Relaxed structures from a DFT study of the reaction SiHCl3* → SiCl3* + H* on Si-terminated TaSi2(10-12) precovered with 7.9 CH3O per nm²

They can include metastable forms and reference structures, such as a clean host or a free molecule. Learned potentials proposed many of the starting structures, and made any amorphous part.

A slab (C12H36O12Si60Ta27), relaxed in rev-vdW-DF2 with the first 45 atoms held:
147
Lattice="14.3049 0 0 -4.6427 10.6756 0 0 0 25" pbc="T T F"
Si 10.787 1.638 6
Si 6.519 2.264 6.038
Si -0.298 5.197 6
Si 9.74 5.822 6.038
Si 2.923 8.755 6
Si -1.344 9.381 6.038
Si 13.721 0.529 6.488
Si 2.636 4.087 6.488
Si 5.857 7.646 6.488
Ta 8.317 0.564 6.88
Si 4.068 1.101 6.86
Ta 11.538 4.123 6.88
Si 7.289 4.66 6.86
Ta 0.454 7.681 6.88
Si 10.509 8.218 6.86
Ta 0.257 3.004 7.31
Ta 3.478 6.563 7.31
Ta 6.698 10.121 7.31
Ta 1.67 0.107 7.74
Ta 4.891 3.665 7.74
Ta 8.112 7.224 7.74
Si 9.069 3.049 7.759
Si -2.015 6.607 7.759
Si 1.205 10.166 7.759
Si 12.182 1.921 8.132
Si 1.098 5.48 8.132
Si 4.319 9.038 8.132
Si 6.761 2.045 8.581
Si 2.493 2.671 8.62
Si 9.981 5.604 8.581
Si 5.714 6.229 8.62
Si -1.103 9.162 8.581
Si 8.935 9.788 8.62
Si 9.695 0.936 9.069
Si -1.389 4.494 9.069
Si 1.831 8.053 9.069
Si 0.042 1.508 9.442
Si 3.263 5.067 9.442
Si 6.483 8.625 9.442
Ta 4.291 0.971 9.461
Ta 7.512 4.53 9.461
Ta 10.733 8.088 9.461
Ta 10.536 3.411 9.891
Ta -0.548 6.97 9.891
Ta 2.672 10.528 9.891
Ta 11.954 0.497 10.302
Ta 0.863 4.066 10.294
Si 8.27 7.045 10.31
Ta 4.078 7.617 10.255
Si -2.826 10.546 10.306
Si 5.056 3.456 10.351
Si 8.149 2.326 10.69
Si 11.394 5.879 10.696
Si 0.289 9.434 10.699
Si 5.969 6.053 11.125
Si 2.693 2.451 11.242
Si 12.772 3.077 11.161
Si 9.19 9.58 11.213
Si 4.898 10.168 11.228
Si 1.696 6.617 11.272
Si 8.886 4.934 11.679
Si -2.212 8.477 11.734
Si 5.656 1.381 11.805
Ta 0.289 1.405 11.976
Ta 6.753 8.504 11.97
Si 10.327 1.9 12.082
Ta 3.534 4.96 12.083
Si -0.741 5.503 12.1
Si 2.423 9.018 12.133
Ta 3.289 0.219 12.394
Ta 6.51 3.878 12.513
Ta 9.745 7.366 12.451
Si 12.281 0.663 12.845
Ta 11.157 4.376 12.821
Ta 7.988 0.828 12.9
Si 0.838 3.851 12.893
Si 4.369 7.908 12.851
Ta 0.046 7.952 12.854
Si -3.725 9.829 13.241
Si 4.123 2.748 13.344
Si 7.389 6.311 13.268
Si 8.786 3.233 13.433
Si -2.31 6.709 13.521
Si 0.911 10.295 13.627
O 7.122 9.924 13.703
Si 13.01 2.779 13.821
Si 5.051 5.888 13.937
Si 2.086 5.352 14.173
O 3.324 1.525 14.3
O 5.488 3.129 14.408
O 8.68 6.807 14.399
O 1.378 6.933 14.447
O 8.565 0.384 14.678
O 9.819 3.92 14.655
O -1.387 7.575 14.716
H 1.445 2.175 14.971
H 8.507 9.314 15.133
C 7.474 9.692 15.079
O 5.723 0.01 15.274
C 2.33 1.638 15.335
O 13.317 2.263 15.42
H 1.888 8.682 15.435
H 6.771 8.952 15.481
H 2.026 0.62 15.617
O 4.849 5.866 15.603
C 1.966 7.604 15.588
H 4.406 9.292 15.594
H 7.402 10.64 15.635
H 6.746 2.094 15.702
H 10.656 2.316 15.71
C 5.995 2.896 15.721
O 1.965 4.749 15.729
H 10.17 6.115 15.654
C 9.146 6.513 15.711
H 3.027 7.332 15.674
H -0.784 9.89 15.815
C 4.138 10.337 15.843
C 10.073 3.233 15.889
H -0.472 6.142 15.95
C -1.166 6.994 16.01
H 6.444 3.837 16.079
H 2.765 2.161 16.197
H 8.497 5.766 16.193
H 6.576 6.897 16.18
H -1.422 4.106 16.322
H 9.151 7.446 16.303
C 0.106 10.372 16.255
H 9.609 0.108 16.427
H 5.173 2.609 16.392
H 9.114 2.977 16.367
H -2.128 6.652 16.424
C -0.887 3.159 16.516
H 10.645 3.908 16.542
H 1.441 7.307 16.509
H 3.226 10.333 16.466
C 5.606 6.561 16.577
H 0.168 3.403 16.715
H -0.752 7.767 16.671
H 4.432 0.614 16.775
H 3.635 4.193 16.849
H 5.05 7.447 16.934
C 2.66 4.691 16.954
H 0.548 9.693 17.007
H 12.98 2.682 17.409
H 2.837 5.694 17.379
H 5.785 5.894 17.437
H 2.039 4.12 17.666
